According to GGA-PBEsol, ScGaAl₂O₆ (No. 8) has a calculated band gap of 3.72 eV. At the r²SCAN level, rutile GeO₂ (No. 136) (-1% isotropic strain within the (001) plane) shows a calculated band gap of 2.46 eV. Experiment gives unstrained GeO2 (rutile, P42/mnm) a band gap of 4.68 eV.